Calculated properties

| crystal | symmetry | system | functional | remark | result |
|---|---|---|---|---|---|
| gallium antimonide | F-43m | [110] tensile deformation with full transverse and shear relaxation | r2SCAN | - | volume change at 15% tensile strain 6.9 %; volume change at 17.5% tensile strain 7.7 %; volume change at 20% tensile strain 8.0 %; volume change at 20.6% tensile strain 7.8 %; volume change at 21.2% tensile strain 7.6 %; volume change at 22.5% tensile strain 7.2 % |
| RuSi | Pm-3m | in uniaxial strain normal to (110), lateral lattice held | r2SCAN | past the first instability in r2SCAN | volume change at 9% tensile strain 9.0 %; volume change at 12% tensile strain 12.0 %; volume change at 15% tensile strain 15.0 %; volume change at 18% tensile strain 18.0 %; volume change at 21% tensile strain 21.0 %; volume change at 24% tensile strain 24.0 % |